Computed values

According to PBEsol, the WC-type ruthenium monoboride (11-20) surface (9.9 Å film) has a surface energy of 3.41 J/m². According to PBEsol+SOC, the UPb2 (100) surface (space group Cmmm, orthorhombic) (4.5 Å film) has a surface energy of 0.77 J/m². According to LDA, the dinickel boride (311) surface (space group Fm-3m, cubic) (8.7 Å film) (remark: doubtful: it includes the strain energy of another functional's geometry) has a surface energy of 2.97 J/m². At the PBEsol level, the RbBeI3 (001) surface (space group C2/m, monoclinic) (12.0 Å film) shows a surface energy of 0.04 J/m². At the HSE06 level, the Ni2AlP (010) surface (space group P21/c, monoclinic) (8.2 Å film) (remark: doubtful: it includes the strain energy of another functional's geometry) shows a surface energy of 1.59 J/m². According to r2SCAN, the Fr4RbBr5 (100) surface (space group Immm, orthorhombic) (7.7 Å film) has a surface energy of 0.19 J/m². According to PBEsol, the (110) surface of Sc3GaO (space group Cmcm) (12.7 Å film) has a surface energy of 1.55 J/m². According to PBEsol, the SrHg3 (0001) surface (space group P63/mmc, hexagonal) (5.1 Å film) has a surface energy of 0.55 J/m². According to r2SCAN, the (100) surface of Mg2CdSe2Te (space group Cmc21) (13.0 Å film) has a surface energy of 0.47 J/m². According to PBEsol, the (100) surface of Sr2TiO3F2 (space group P4/nmm) (9.4 Å film) has a surface energy of 0.71 J/m². At the r2SCAN level, the ordered In0.6Al0.4As0.8Sb0.2 (100) surface (space group Imm2, orthorhombic) (8.5 Å film) shows a surface energy of 0.60 J/m². At the AM05 level, the vanadium (111) surface (space group Fd-3m, cubic) (9.9 Å film) (remark: doubtful: it includes the strain energy of another functional's geometry) shows a surface energy of 3.19 J/m². Experiment gives V (bcc, Im-3m) a mean surface energy of 2.5 J/m².